Computed values

When V substituting for Hf in Hf2Au (I4/mmm) (under -0.75% of biaxial strain in the (001) plane, 1 in 18) is calculated with PET-MAD-S 1.6 (machine-learned potential), the substitution energy is 1.1 eV.
We ran LDA on a Ga dopant on a Si site (next to 1 Ge and 3 Sn) in GeSiSn2 (P3m1) (1 in 8) (remark: doubtful) and found that its substitution energy is -0.2 eV.
When a Br dopant on a S site (next to 3 Sn) in S2Se2SnZr (P3m1) (1 in 8) is calculated with PBE+D3(BJ), the substitution energy is -0.2 eV.
When a C dopant on a N site (next to 3 Cr and 3 W) in CrMoN4W2 (Cm) (1 in 12) is calculated with r²SCAN (remark: doubtful: it includes the strain energy of another functional's geometry), the substitution energy is 0.6 eV.
When Pd substituting for Ni (site 2 of 3) in Ni3CuAl4 (P4/mmm) (1 in 12) is calculated with GGA-PBEsol, the substitution energy is -0.4 eV.
We ran optB86b-vdW on Cu substituting for Pd in Pd (Fm-3m) (1 in 27) (remark: doubtful: it includes the strain energy of another functional's geometry) and found that its substitution energy is -0.3 eV.
We ran MACE-MPA-0+D3(BJ) (machine-learned potential) on an I dopant on a Se site (site 1 of 3) in Ga4Se3Te (P3m1) (under +2.4% of biaxial strain in the (0001) plane, 1 in 12) and found that its substitution energy is 0.2 eV.
We ran SevenNet-0 (machine-learned potential) on Ga substituting for Si (4-fold site) in γ-Si3N4 (Fd-3m) (1 in 12) and found that its substitution energy is 2.4 eV.
We ran LDA on an Ag dopant on a Zn site (site 3 of 3) in Mg2Te5Zn3 (Cm) (1 in 9) (remark: doubtful: it includes the strain energy of another functional's geometry) and found that its substitution energy is 1.3 eV.
We ran GGA-PBE on Ta substituting for W in WMoSe4 (P-6m2) (1 in 4) (remark: doubtful: it includes the strain energy of another functional's geometry) and found that its substitution energy is -0.7 eV.
When an Al dopant on a Si site (site 3 of 3) in C2SiTa (P3m1) (1 in 9) is calculated with PET-OMAD-S (machine-learned potential), the substitution energy is -0.3 eV.
When Ge substituting for Si in B20 CoSi (P213) (1 in 16) is calculated with LDA (remark: doubtful: it includes the strain energy of another functional's geometry), the substitution energy is 1.0 eV.